Computed values

| crystal | space group | theory | remark | electron band mass [m_e] |
|---|---|---|---|---|
| Cs4BeAsP | R3m | WC | - | 0.30 |
| monoclinic C$_4$Se$_6$ | P2$_1$/c | r2SCAN+D3(BJ) | doubtful: it relaxed to a cell whose proportions differ from the given one's by over 8% | 1.31 |